Simulation summary

| crystal | system | theory | remark | thermochemical threshold energy at 0 K [eV] |
|---|---|---|---|---|
| gas-phase dissociative electron attachment e⁻ + GaMe2(NH2) → GaMe(NH2) + CH3⁻ | - | B2GP-PLYP-D3(BJ)//ωB97X-D3(BJ) | not checked against measurements | 3.28 |
| H-atom loss on electron ionization of gaseous SiHFClBr (products: SiFClBr⁺ + H + 2 e⁻) | - | r2SCAN-D4//ωB97X-D3(BJ) | not checked against measurements | 11.88 |
| gas-phase dissociative electron attachment e⁻ + HfH(vinyl)3 → HfH(vinyl)2 + C2H3⁻ | - | ωB97M-V//ωB97X-D3(BJ) | not checked against measurements | 3.08 |
| gas-phase ion-pair formation e⁻ + AsH2(NHtBu) → AsH(NHtBu)⁺ + H⁻ + e⁻ | - | CCSD(T)//ωB97X-D3(BJ) | not checked against measurements | 8.81 |
| gas-phase dissociative electron attachment e⁻ + ZnCl(OPh) → Zn(OPh)⁻ + Cl | - | B2GP-PLYP-D3(BJ)//ωB97X-D3(BJ) | not checked against measurements | 2.13 |
| gas-phase dissociative electron attachment e⁻ + GeMe2(vinyl) → GeMe(vinyl) + CH3⁻ | - | ωB97M-V//ωB97X-D3(BJ) | not checked against measurements | 1.89 |
| appearance of H⁺ from gaseous CF3CH2 under electron impact (co-products: CF3CH + 2 e⁻) | parent molecule: 2,2,2-trifluoroethyl radical | B2GP-PLYP-D3(BJ)//ωB97X-D3(BJ) | not checked against measurements | 18.33 |
| gas-phase EI fragmentation Pd(OAc) + e⁻ → [OAc]⁺ (rearrangement ion) + Pd + 2e⁻ | - | ωB97M-V//ωB97X-D3(BJ) | not checked against measurements | 10.41 |
| gas-phase dissociative electron attachment e⁻ + C6H5F → Ph + F⁻ | parent molecule: fluorobenzene | PBE0-D3(BJ)//ωB97X-D3(BJ) | not checked against measurements | 2.15 |
| e + WCl5(NCO) → NCO + WCl5+ + 2e (dissociative ionization, gas phase) | - | r2SCAN-D4//ωB97X-D3(BJ) | not checked against measurements | 11.23 |
| dissociative electron attachment to gas-phase GeH2I2 yielding I⁻ and GeH2I | - | B2GP-PLYP-D3(BJ)//ωB97X-D3(BJ) | not checked against measurements | -0.18 |
| gas-phase dissociative ionization e⁻ + nBuSH → nPr⁺ (rearranged) + CH2SH + 2 e⁻ | parent molecule: 1-butanethiol | PBE0-D3(BJ)//ωB97X-D3(BJ) | not checked against measurements | 10.57 |
| gas-phase dissociative ionization e⁻ + NHSiMe3 → (CH3)2SiNH + CH3⁺ + 2 e⁻ | parent molecule: trimethylsilylaminyl radical | r2SCAN-D4//ωB97X-D3(BJ) | not checked against measurements | 11.91 |
| gas-phase dissociative electron attachment e⁻ + SnMe3(OPh) → SnMe3⁻ + OPh | - | ωB97M-V//ωB97X-D3(BJ) | not checked against measurements | 1.39 |
| H⁻ formation from gaseous SnH2Br2 by electron-induced ion-pair dissociation, leaving SnHBr2⁺ | - | B2GP-PLYP-D3(BJ)//ωB97X-D3(BJ) | not checked against measurements | 10.31 |
| gas-phase dissociative ionization e⁻ + IrCp(CO)(PH3) → Ir(CO)(PH3)⁺ + Cp + 2 e⁻ | - | B2GP-PLYP-D3(BJ)//ωB97X-D3(BJ) | not checked against measurements | 11.79 |